Measurements on FeOF (rutile, P42/mnm) find a density of 4.56 g/cm³ (X-ray density, X-ray cell). Calculations on FeOF [Cmmm] with r2SCAN+U yield a ρ_calc of 4.56 g/cm^3 and an energy relative to competing phases of 69 meV per atom.

Calculations on MnPt₃O₆ [Cmmm] with r2SCAN+U+rVV10 yield a ρ_calc of 10.78 g/cm^3 and an energy relative to competing phases of -27 meV per atom.

Calculations on Mn₂Pd₄AlSb [P4/mmm] with r2SCAN yield a ρ_calc of 9.12 g/cm^3, an energy relative to competing phases of 39 meV per atom, a cohesive energy of 4.21 eV per atom and a DOS(EF) of 0.34 per eV per atom.

With r2SCAN+U, we obtain for CsSr₂Cr₂F₁₁ [I4/mmm] a ρ_calc of 4.08 g/cm^3 and an energy relative to competing phases of 2 meV per atom.

With r2SCAN, we obtain for KAuSb [C2/m] (no spin) a ρ_calc of 5.65 g/cm^3 and a cohesive energy of 2.75 eV per atom.

Calculations on TaPtSi [P4/nmm] with PBE yield a ρ_calc of 14.28 g/cm^3, an energy relative to competing phases of 172 meV per atom, a cohesive energy of 6.61 eV per atom and a DOS(EF) of 0.47 per eV per atom.

Calculations on RbBBrF₃ [C2/m] with r2SCAN+rVV10 yield a ρ_calc of 3.21 g/cm^3, an energy relative to competing phases of 26 meV per atom and a cohesive energy of 4.59 eV per atom.

Calculations on ScVPd₂Sn₂ [I-42d] with r2SCAN yield a ρ_calc of 7.60 g/cm^3, an energy relative to competing phases of 102 meV per atom and a cohesive energy of 4.44 eV per atom.